First-principles data

- w-Al0.67Sc0.33N(0001) capacitor (Mo(110) electrodes, shorted, V = 0), 8 cation planes thick, ordered alloy with zigzag chains of the rarer cation, bcc Mo strained to fit the film, abrupt single-domain model, with Hf in place of all the outermost cations at its top interface, polarized toward the top interface, at the interface that the polarization points toward: r2SCAN+rVV10 (remark: not checked against measurements) interfacial separation (outermost film cations to first electrode plane) 2.59 Å, buckling of the first electrode layer 0.22 Å, electrode Bader charge (half nearest the interface) -4.90 e/nm², average Bader charge of the film's outermost N atoms -1.83 e, maximum N–cation rumpling at the film's termination (positive for N outward) -0.85 Å
- (001)-oriented polar orthorhombic Hf0.5Zr0.5O2 (space group Pca2_1) between short-circuited (110)-oriented tungsten electrodes, 8 cation planes thick, ordered alloy, bcc W strained to fit the film, abrupt single-domain model, polarization counted from cubic fluorite, with Mo in place of all the outermost cations and 1 O added for each outermost cation at its top interface, polarized away from the top interface, at the interface that the polarization points toward: r2SCAN+rVV10 (remark: not checked against measurements) interfacial separation (outermost film cations to first electrode plane) 2.57 Å, buckling of the first electrode layer 0.35 Å, electrode Bader charge (half nearest the interface) 0.06 e/nm², average Bader charge of the film's outermost O atoms -1.26 e, maximum O–cation rumpling at the film's termination (positive for O outward) 0.92 Å
- (111)-oriented polar orthorhombic Hf0.5Zr0.5O2 (space group Pca2_1) between short-circuited (0001)-oriented ruthenium electrodes, 6 cation planes thick, ordered alloy, hcp Ru strained to fit the film, abrupt single-domain model, polarization counted from cubic fluorite, with Ge in place of all the outermost cations at its top interface, polarized toward the top interface, at the interface that the polarization points toward: r2SCAN+rVV10 (remark: not checked against measurements; the film became distorted at an interface; the film reconstructed here) interfacial separation (outermost film cations to first electrode plane) 2.51 Å, buckling of the first electrode layer 0.23 Å, electrode Bader charge (half nearest the interface) 2.93 e/nm², average Bader charge of the film's outermost O atoms -1.15 e, maximum O–cation rumpling at the film's termination (positive for O outward) 1.41 Å
- (001)-oriented polar orthorhombic ZrO2 (space group Pca2_1) between short-circuited (110)-oriented molybdenum electrodes, 8 cation planes thick, bcc Mo strained to fit the film, abrupt single-domain model, polarization counted from cubic fluorite, with 1/2 O added and 1/2 H added for each outermost cation at its top interface, polarized away from the top interface, at the interface that the polarization points toward: r2SCAN+rVV10 (remark: not checked against measurements; the film reconstructed here) interfacial separation (outermost film cations to first electrode plane) 2.56 Å, buckling of the first electrode layer 0.32 Å, electrode Bader charge (half nearest the interface) 0.42 e/nm², average Bader charge of the film's outermost O atoms -1.26 e, maximum O–cation rumpling at the film's termination (positive for O outward) 1.13 Å
- short-circuited Co(0001)/wurtzite Al0.75Y0.25N(0001)/Co(0001) capacitor, 8 cation planes thick, ordered alloy with zigzag chains of the rarer cation, hcp Co strained to fit the film, abrupt single-domain model, at the interface that the polarization points toward: r2SCAN+rVV10 (remark: not checked against measurements) interfacial separation (outermost film cations to first electrode plane) 2.38 Å, buckling of the first electrode layer 0.52 Å, electrode Bader charge (half nearest the interface) -4.33 e/nm², mean magnetic moment in the electrode's first plane 1.82 μB, average Bader charge of the film's outermost N atoms -2.25 e, maximum N–cation rumpling at the film's termination (positive for N outward) -0.20 Å
- ferroelectric orthorhombic (Pca2_1) Hf0.5Zr0.5O2(111) sandwiched between short-circuited Pt(111) electrodes, 6 cation planes thick, ordered alloy, fcc Pt strained to fit the film, abrupt single-domain model, polarization counted from cubic fluorite, with Y in place of all the outermost cations and 1/2 O removed for each outermost cation at its top interface, polarized away from the top interface, at the interface that the polarization points toward: r2SCAN+rVV10 (remark: not checked against measurements) interfacial separation (outermost film cations to first electrode plane) 2.78 Å, buckling of the first electrode layer 0.32 Å, electrode Bader charge (half nearest the interface) -1.38 e/nm², average Bader charge of the film's outermost O atoms -1.22 e, maximum O–cation rumpling at the film's termination (positive for O outward) 0.85 Å
- wurtzite-phase GaN (0001) layer between two grounded N-terminated VN (111) contacts, 8 cation planes thick, rock-salt VN strained to fit the film, abrupt single-domain model, at the interface that the polarization points away from: r2SCAN+rVV10 (remark: not checked against measurements; an electrode reconstructed) interfacial separation (outermost film cations to first electrode plane) 3.08 Å, buckling of the first electrode layer 1.15 Å, electrode Bader charge (half nearest the interface) 3.06 e/nm², average Bader charge of the film's outermost N atoms -1.48 e, maximum N–cation rumpling at the film's termination (positive for N outward) 0.82 Å
- short-circuited Ru(0001)/wurtzite AlN(0001)/Ru(0001) capacitor, 16 cation planes thick, hcp Ru strained to fit the film, abrupt single-domain model, at the interface that the polarization points toward: r2SCAN+rVV10 (remark: not checked against measurements) interfacial separation (outermost film cations to first electrode plane) 2.50 Å, buckling of the first electrode layer 0.04 Å, electrode Bader charge (half nearest the interface) -5.50 e/nm², average Bader charge of the film's outermost N atoms -2.38 e, maximum N–cation rumpling at the film's termination (positive for N outward) -0.62 Å
- short-circuited CoSi2(001)/Hf0.5Zr0.5O2(001)/CoSi2(001) capacitor with a ferroelectric Pca2_1 film and Si-terminated electrodes, 8 cation planes thick, ordered alloy, fluorite-type CoSi2 strained to fit the film, abrupt single-domain model, polarization counted from cubic fluorite, with 1/2 H added for each outermost cation at its top interface, polarized toward the top interface, at the interface that the polarization points away from: r2SCAN+rVV10 (remark: not checked against measurements; the electrode is strained by up to 5.1%) interfacial separation (outermost film cations to first electrode plane) 2.83 Å, buckling of the first electrode layer 0.11 Å, electrode Bader charge (half nearest the interface) 3.91 e/nm², average Bader charge of the film's outermost O atoms -1.50 e, maximum O–cation rumpling at the film's termination (positive for O outward) 1.21 Å
- ferroelectric orthorhombic (Pca2_1) Hf0.5Zr0.5O2(111) sandwiched between short-circuited Rh(111) electrodes, 6 cation planes thick, ordered alloy, fcc Rh strained to fit the film, abrupt single-domain model, polarization counted from cubic fluorite, with 1/2 O removed for each outermost cation at its top interface, polarized toward the top interface, at the interface that the polarization points toward: r2SCAN+rVV10 (remark: not checked against measurements) interfacial separation (outermost film cations to first electrode plane) 2.39 Å, buckling of the first electrode layer 0.27 Å, electrode Bader charge (half nearest the interface) -4.69 e/nm², average Bader charge of the film's outermost O atoms -1.28 e, maximum O–cation rumpling at the film's termination (positive for O outward) 0.38 Å
- tetragonal (P4mm) PbTiO3(001) sandwiched between short-circuited Rh(001) electrodes, 16 cation planes thick, ending in TiO2 below and PbO above, fcc Rh strained to fit the film, abrupt single-domain model, polarized away from the top interface, at the interface that the polarization points away from: r2SCAN+rVV10 (remark: not checked against measurements) interfacial separation (outermost film cations to first electrode plane) 2.52 Å, buckling of the first electrode layer 0.27 Å, electrode Bader charge (half nearest the interface) 1.08 e/nm², average Bader charge of the film's outermost O atoms -1.14 e, maximum O–cation rumpling at the film's termination (positive for O outward) 0.38 Å
- (001)-oriented polar orthorhombic HfO2 (space group Pca2_1) between short-circuited (110)-oriented tungsten electrodes, 8 cation planes thick, bcc W strained to fit the film, abrupt single-domain model, polarization counted from cubic fluorite, with 1/2 O removed and 1/2 N added for each outermost cation at its top interface, polarized toward the top interface, at the interface that the polarization points away from: r2SCAN+rVV10 (remark: not checked against measurements) interfacial separation (outermost film cations to first electrode plane) 2.77 Å, buckling of the first electrode layer 0.25 Å, electrode Bader charge (half nearest the interface) 3.06 e/nm², average Bader charge of the film's outermost O atoms -1.26 e, maximum O–cation rumpling at the film's termination (positive for O outward) 1.47 Å